Simulation summary

Task: estimate the transition-state theory on HSE06-D3(BJ)//r2SCAN+rVV10 result for the etch step (*Ge)2(*SiH)GeF + HF(g) → (*Ge)(*SiH)GeF2 + *GeH (HF breaking the Ge-Ge back bond) on Si0.5Ge0.5(100)-(2×1), with one H on each dimer atom (1.22 nm² cell) (remark: r2SCAN+rVV10 missed its lab check on barriers; one random arrangement of the alloy).
Answer: log10 of the reaction rate per free site (s⁻¹) from the gas at 1 Torr and 25 °C -19.3, log10 of the reaction rate per free site (s⁻¹) from the gas at 1 Torr and 250 °C -9.8, log10 of the reaction rate per free site (s⁻¹) from the gas at 1 Torr and 600 °C -4.6, log10 of the kinetic constant in s⁻¹ for the adsorbed molecule passing over the barrier at 25 °C -16.9, log10 of the kinetic constant in s⁻¹ for the adsorbed molecule passing over the barrier at 250 °C -4.3 and log10 of the kinetic constant in s⁻¹ for the adsorbed molecule passing over the barrier at 600 °C 2.4

Q: What does transition-state theory on ωB97M-V//r2SCAN+rVV10 give for the etch step (*Si)3SiF + HCl(g) → (*Si)2SiClF + *SiH (HCl breaking the Si-Si back bond) on Si(111) with a full layer of H, one on each top Si atom (1.15 nm² cell) (remark: r2SCAN+rVV10 missed its lab check on barriers)?
A: The log10 of the reaction rate per free site (s⁻¹) from the gas at 1 Torr and 25 °C is -26.9, the log10 of the reaction rate per free site (s⁻¹) from the gas at 1 Torr and 250 °C is -14.1, the log10 of the reaction rate per free site (s⁻¹) from the gas at 1 Torr and 600 °C is -7.1, the log10 of the kinetic constant in s⁻¹ for the adsorbed molecule passing over the barrier at 25 °C is -20.7 and the log10 of the kinetic constant in s⁻¹ for the adsorbed molecule passing over the barrier at 250 °C is -6.7.